Computed values

Within DFT (PBEsol), trigonal Sr3Ag2Mg2P4 (P-3m1) is found to have a GH of 41.16 GPa, a VRH Young's modulus of 100.9 GPa, a C11 of 132.7 GPa, a C12 of 44.94 GPa and a C13 of 30.42 GPa.
Within MACE-MPA-0 (machine-learned potential), orthorhombic GaAl3AsP2Sb (Amm2) is found to have a GH of 36.93 GPa, a VRH Young's modulus of 95.42 GPa, a highest zone-center phonon frequency of the computed cell of 385.0 cm⁻¹, an excess enthalpy over a mechanical mixture of Amm2 GaAl3As3Sb and Amm2 GaAl3P3Sb of -0.978 meV per atom, a Poisson's ratio (Voigt–Reuss–Hill average) of 0.292 and an empirically estimated Vickers hardness of 5.576 GPa.
Al2CTe (P-4m2) was studied in PET-OMAD-S (machine-learned potential), where its GH equals 46.67 GPa, its VRH Young's modulus equals 119.5 GPa, its C11 equals 178.4 GPa, its C12 equals 30.27 GPa, its C13 equals 64.88 GPa and its C33 equals 139.2 GPa.
Within DFT (LDA), monoclinic Rb2AgTlI4 (P2/m) is found to have a GH of 7.14 GPa, a VRH Young's modulus of 19.19 GPa, a Poisson's ratio (Voigt–Reuss–Hill average) of 0.344, a polycrystalline P-wave velocity of 2.350 km s⁻¹ and a shear sound speed (polycrystalline) of 1.146 km s⁻¹.
Within DFT (PBEsol), rhombohedral CsScSe2 (R3m) is found to have a GH of 24.38 GPa, a VRH Young's modulus of 61.33 GPa, a C11 of 70.61 GPa, a C12 of 25.88 GPa and a C13 of 23.69 GPa.
tetragonal ZrGaZn2 (I4/mmm) was studied in PET-OMAD-S (machine-learned potential), where its GH equals 25.83 GPa, its VRH Young's modulus equals 70.94 GPa, its C11 equals 140.8 GPa, its C12 equals 88.17 GPa, its C13 equals 79.91 GPa and its C33 equals 93.41 GPa.
Within Stillinger-Weber (force field), monoclinic Hg3SSeTe (Cm) is found to have a GH of 17.90 GPa, a VRH Young's modulus of 48.18 GPa, a Poisson's ratio (Voigt–Reuss–Hill average) of 0.346, a polycrystalline P-wave velocity of 3.065 km s⁻¹, a shear sound speed (polycrystalline) of 1.487 km s⁻¹ and a θD from the mean sound velocity of 162.4 K.
Within EAM (force field), monoclinic Zr2CoNi (P21/m) (remark: doubtful: it relaxed to a cell whose proportions differ from the given one's by over 8%) is found to have a GH of 40.44 GPa, a VRH Young's modulus of 109.9 GPa, a Poisson's ratio (Voigt–Reuss–Hill average) of 0.358, a polycrystalline P-wave velocity of 4.854 km s⁻¹, a shear sound speed (polycrystalline) of 2.280 km s⁻¹ and a θD from the mean sound velocity of 303.1 K.
tetragonal Zn2GeSiN4 (I-4) was studied in GAM, where its GH equals 111.0 GPa, its VRH Young's modulus equals 272.6 GPa, its C11 equals 268.2 GPa, its C12 equals 106.9 GPa and its C13 equals 126.3 GPa.
rhombohedral InB3P3Sb (R3m) was studied in PET-OMAD-S (machine-learned potential), where its GH equals 57.17 GPa, its VRH Young's modulus equals 144.9 GPa, its C11 equals 167.6 GPa, its C12 equals 49.20 GPa, its C13 equals 71.52 GPa and its C33 equals 234.1 GPa.
Within MACE-MPA-0 (machine-learned potential), tetragonal RuRh2Pt (I4/mmm) is found to have a GH of 153.0 GPa, a VRH Young's modulus of 391.7 GPa, a C11 of 439.8 GPa, a C12 of 220.7 GPa, a C13 of 225.1 GPa and a C33 of 449.0 GPa.
Within DFT (PBEsol), hexagonal InGaAlAs3 (P63mc) is found to have a GH of 33.74 GPa, a VRH Young's modulus of 86.16 GPa, a C11 of 113.0 GPa, a C12 of 44.28 GPa, a C13 of 32.18 GPa and a C33 of 136.0 GPa.